crystal	system	theory	remark	result
initially bare (-111)-oriented monoclinic HfO2 with 3.1 × 10¹⁴ S atoms/cm² incorporated in place of O	1.31 nm² cell	r2SCAN+rVV10	-	avg. Bader partial charge, added S on 3 Hf -1.21 e; r(S-Hf), average bond length for added S atoms bonded to 3 Hf 2.588 Å
substrate-free ZrO2 film 5 cation layers thick, cut parallel to the (101) plane of the tetragonal P42/nmc crystal	indexed on a 3.6 × 3.6 × 5.2 Å cell, with 4 H2O taken up on each face per 45 Å² cell	PBEsol on r2SCAN+rVV10 geometries	the same calculation in r2SCAN+rVV10 missed its lab check	surface energy γ (mean of both faces, relative to the crystal and free H2O at 0 K) -0.34 J/m2; integral adsorption energy per H2O, starting from the uncovered film (negative for exothermic uptake) -1.084 eV